- baddeleyite-type HfO2, Au interstitial defect, net magnetization 1 μB (q = +2), 0 μB (q = +1): HISS (remark: one charge is never the lowest (negative U)) mass-weighted atomic displacement between the relaxed +2 and +1 charge states 13.64 amu^½ Å, ΔR_max between charge states +2 and +1 0.90 Å
- 4H-SiC, Mo atom occupying a Si lattice site, Si(k) site, total magnetization 1 μ_B (q = +1) and 2 μ_B (q = 0): DD-r2SCAN mass-weighted atomic displacement between the relaxed +1 and 0 charge states 0.61 amu^½ Å, ΔR_max between charge states +1 and 0 0.06 Å
- β-Si3N4, Fe interstitial defect, net magnetization 4 μB (q = +2), 3 μB (q = +1): HSE06 mass-weighted atomic displacement between the relaxed +2 and +1 charge states 0.79 amu^½ Å, ΔR_max between charge states +2 and +1 0.06 Å
- alpha-quartz SiO2 [P3221], P on Si's site, net spin 1 μB at charge 0 and 0 μB at charge -1, in a metastable form at charge 0: HISS (remark: one charge is never the lowest (negative U)) mass-weighted atomic displacement between the relaxed 0 and -1 charge states 8.23 amu^½ Å, ΔR_max between charge states 0 and -1 1.29 Å